InGaZnO₄ quenched into the amorphous state at 3 K ps⁻¹, In atom (neighbours O at 2.05, 2.16, 2.19 and 2.37 Å; nearest metal Zn at 2.95 Å; 2.04 Å from the defect) at an O vacancy holding one H (charge 0; as H on metal; the missing O was bonded to 1 In, 1 Ga and 1 Zn; nearest metals Ga at 2.0 Å, In at 2.0 Å, Zn at 2.1 Å, Zn at 2.8 Å and Ga at 3.0 Å) by r2SCAN (remark: not checked against measurements; a learned potential made the glass; it may ionize in a larger cell; this method's Ga and In couplings were 30 to 70% too small in two measured radicals; the isotropic part lacks core polarization; this form is never the stable one in HSE06) → isotropic ¹¹⁵In hyperfine coupling 1543 MHz, principal ¹¹⁵In hyperfine value (smallest in size) 1511 MHz, principal ¹¹⁵In hyperfine value (middle in size) 1513 MHz, principal ¹¹⁵In hyperfine value (largest in size) 1604 MHz